First-principles data

Ti16Ga7C8Br (P-6m2, no. 187) / DFT-r2SCAN / magnetic moment 0.00 μ_B/atom
YHfAu6 (P21/m, no. 11) / DFT-r2SCAN / magnetic moment 0.00 μ_B/atom
Si3S5 (P-1, no. 2) / r²SCAN+rVV10 / magnetic moment 0.00 μ_B/atom
Li2MgHfZrN4 (R3m, no. 160) / DFT-r2SCAN / magnetic moment 0.00 μ_B/atom
ScTiP2 (R-3m, no. 166) / r²SCAN+rVV10 / magnetic moment 0.00 μ_B/atom
Ta6Co8Be15 (Fm-3m, no. 225) / DFT-r2SCAN / magnetic moment 0.00 μ_B/atom
Pd4Si (Cmmm, no. 65) / DFT-r2SCAN / magnetic moment 0.00 μ_B/atom
Cs2MgS3 (P21/c, no. 14) / r²SCAN+rVV10 / magnetic moment 0.00 μ_B/atom
Ti3BO (P21/c) / DFT-r2SCAN / magnetic moment 0.00 μ_B/atom
Sc3Hf2N (R-3m) / DFT-r2SCAN (remark: the magnetic order is undecided) / magnetic moment 0.15 μ_B/atom
Ti3Nb7B20 (Pmmm, no. 47) / DFT-r2SCAN / magnetic moment 0.00 μ_B/atom
TiWSiO4(PO4)2 (P-1, no. 2) / r²SCAN+U+rVV10 / magnetic moment 0.00 μ_B/atom
γ-indium(II) selenide / DFT-r2SCAN / magnetic moment 0.00 μ_B/atom
Zn (zinc metal) (P63/mmc, no. 194) / DFT-r2SCAN / magnetic moment 0.00 μ_B/atom
Ti12O23 (C2/m, no. 12) / DFT-r2SCAN (remark: the magnetic order is undecided) / magnetic moment 0.04 μ_B/atom
RbLa2O2 (I4/mmm, no. 139) / r²SCAN+rVV10 (remark: the magnetic order is undecided) / magnetic moment 0.20 μ_B/atom
Ca3OBr6 (P-3, no. 147) / r²SCAN+rVV10 / magnetic moment 0.00 μ_B/atom
TaNb6PdSe (P4/nmm, no. 129) / rev-vdW-DF2 / magnetic moment 0.00 μ_B/atom
Gd2Pd2O7 (Imma) / DFT-r2SCAN / magnetic moment 0.00 μ_B/atom
Be3WN4 (Pnma, no. 62) / DFT-r2SCAN / magnetic moment 0.00 μ_B/atom
Mn4SiBi2 (I4/mcm, no. 140) / DFT-r2SCAN / magnetic moment 0.00 μ_B/atom
IrS2 (iridium disulphide) (Pnma, no. 62) / DFT-r2SCAN / magnetic moment 0.00 μ_B/atom
LiSiB6 (Cmce, no. 64) / DFT-r2SCAN / magnetic moment 0.00 μ_B/atom
HfSnN2 (R3m, no. 160) / DFT-r2SCAN / magnetic moment 0.00 μ_B/atom